DFT results

Calculations on Al on Hf's site next to Si on Hf's site in monoclinic HfO2 (P21/c) (charge 0, spin 1/2, about C1 symmetry, nucleus: Hf with 7 O at 2.02 to 2.29 Å, 2.15 Å from the atom with the most spin) with HSE06 (remark: a lower, rearranged state exists; the isotropic part lacks core polarization) yield an isotropic hyperfine coupling constant of ¹⁷⁷Hf of -11.1 MHz and an axial part (A∥ − A_iso)/2 of the ¹⁷⁷Hf hyperfine tensor of 1.26 MHz.